First-principles data

[r²SCAN] phosphorus at the coherent interface between Ir(111) and Ru(0001), most stable solute site, one solute atom every 0.77 nm², 1:1 match of surface cells, rotated 0°, Ru strained 0.5% and 0.5% in-plane (remark: an idealized interface, with no sites tried inside the Ru): shortest P-Ir distance from the solute = 2.44 Å, Bader charge of the P solute = 0.15 e, Voronoi volume of the P solute = 14.1 Å³